Simulation summary

| Crystal | Space group | Case | Method | Remark | Mean electron effective mass [electron masses] |
|---|---|---|---|---|---|
| Cd2Ge2P3Sb | C2 | - | r2SCAN+rVV10 | - | 0.08 |
| monoclinic Ca₂Sr₄P₃At₃ | C2/m | - | DFT (PBEsol) | doubtful | 0.44 |
| tetragonal TlCs₄Cl₅ | I4 | - | r2SCAN+SOC | doubtful | 1.43 |
| trigonal Zn₂CaAs₂ | P-3m1 | (0001) plane strained biaxially by -3%, remaining dimensions unchanged | r2SCAN meta-GGA | - | 0.30 |
| CuAuZnSiSe4 | I-4 | - | r2SCAN+SOC | - | 0.09 |
| orthorhombic PSF₃ | Pmn2₁ | - | optPBE-vdW | - | 0.65 |
| trigonal BiLiF₆ | P312 | - | HISS | - | 1.06 |
| monoclinic ordered Cs₀.₅Rb₀.₅Ga₀.₅In₀.₅O₂ | P2/m | - | DFT (PBEsol) | - | 0.28 |
| LuWN3 | P21/m | - | r2SCAN meta-GGA | - | 0.45 |
| monoclinic ordered CdAs₀.₅P₁.₅ | C2 | - | r2SCAN meta-GGA | - | 0.29 |
| HgGaAlSeTe3 | P1 | - | HSEsol | - | 0.16 |
| trigonal Zr₃S₅Te | P31m | - | HSE06 hybrid DFT | - | 0.63 |